Computed values

According to PBE, Mn2 O7 V2 (C2/m, #12) (remark: doubtful: it includes the strain energy of another functional's geometry) has an enthalpy of formation of -2.08 eV atom⁻¹.

At the LDA level, As1 Ga1 In1 N1 (P3m1, #156) (remark: doubtful: it includes the strain energy of another functional's geometry) shows an enthalpy of formation of -0.19 eV atom⁻¹.